r²SCAN run on AgCuPtO4 (space group C2/m), T = 600 K finished: median speed (heat carriers along the best direction) = 2.1 km/s, median lifetime (heat carriers along the best direction) = 4.1 ps
r²SCAN+rVV10 run on BaAu2SiSe4 (space group I222), T = 600 K finished: median speed (heat carriers along the best direction) = 1.0 km/s, median lifetime (heat carriers along the best direction) = 3.7 ps